Computed values

| compound | symmetry | system | functional | remark | result |
|---|---|---|---|---|---|
| BaNi3Zn2 | No. 191 | V_Ba^{0} defect, 36 atoms per supercell | r2SCAN+rVV10 | - | density of electronic states g(E) within roughly 0.4 eV on either side of the Fermi level 0.536 states/eV per atom |
| Y8As3Te4Se | No. 166 | V_Y^{0} defect (next to 3 As and 3 Te), 32 atoms per supercell | GGA-PBEsol | - | density of electronic states g(E) within roughly 0.4 eV on either side of the Fermi level 0.336 states/eV per atom |
| AuCu4 | No. 12 | Au_Cu^{0} defect, 30 atoms per supercell | r2SCAN+D3(BJ) | - | density of electronic states g(E) within roughly 0.4 eV on either side of the Fermi level 0.269 states/eV per atom |
| Ti9Zn3C2N | P-3m1 | - | SG4 | - | density of electronic states g(E) within roughly 0.4 eV on either side of the Fermi level 0.639 states/eV per atom |
| Mg4PtSn | No. 166 | In_Mg defect (10-fold site), dopant: In, 6.25% | mBEEF | doubtful: the k-mesh, or the interpolation on it, may be too coarse | density of electronic states g(E) within roughly 0.4 eV on either side of the Fermi level 0.353 states/eV per atom |
| damiaoite (PtIn2) | - | Sn_Pt defect, dopant: Sn, 12.5% | r²SCAN | - | density of electronic states g(E) within roughly 0.4 eV on either side of the Fermi level 0.353 states/eV per atom |
| Ir5Al | No. 65 | Ag_Ir defect (site 1 of 3), 1 in every 30 substituted | HSE12s | - | density of electronic states g(E) within roughly 0.4 eV on either side of the Fermi level 0.610 states/eV per atom |
| In4HgTe3 | No. 13 | V_In^{0} defect (next to 2 Hg and 4 Te), 32 atoms per supercell | r²SCAN | - | density of electronic states g(E) within roughly 0.4 eV on either side of the Fermi level 0.346 states/eV per atom |
| Ti6VRh5 | No. 65 | - | HSE06 | - | density of electronic states g(E) within roughly 0.4 eV on either side of the Fermi level 0.575 states/eV per atom |
| Mg2YPd5 | I4/mmm | neutral N interstitial, 32-atom cell | r2SCAN+D3(BJ) | - | density of electronic states g(E) within roughly 0.4 eV on either side of the Fermi level 0.290 states/eV per atom |
| K3HfTa2O9 | P-3m1 | Sb substituting for Ta, 1 in 6 | HSE06 | - | density of electronic states g(E) within roughly 0.4 eV on either side of the Fermi level 0.345 states/eV per atom |
| Ru2NiCu | P4/mmm | Mn substituting for Cu, 1 in 9 | GGA-PBEsol | - | density of electronic states g(E) within roughly 0.4 eV on either side of the Fermi level 1.250 states/eV per atom; spin polarisation of the electronic states near the Fermi level 0.42 %; maximum site-projected spin moment 2.297 μB |
| A15 Mo3Si | No. 223 | Al_Mo defect, 1 in every 24 substituted | r2SCAN+D3(BJ)-ATM | - | density of electronic states g(E) within roughly 0.4 eV on either side of the Fermi level 0.460 states/eV per atom |
| NbIr | No. 123 | Zr_Ir defect, 1 in every 16 substituted | HISS | - | density of electronic states g(E) within roughly 0.4 eV on either side of the Fermi level 0.477 states/eV per atom |
| eta2-AlCu | - | Sn_Cu defect (site 3 of 3), 1 in every 15 substituted | GGA-PBEsol | - | density of electronic states g(E) within roughly 0.4 eV on either side of the Fermi level 0.255 states/eV per atom |
| MgAg3ZnGa | P21/m | - | GGA-PBEsol | - | density of electronic states g(E) within roughly 0.4 eV on either side of the Fermi level 0.272 states/eV per atom |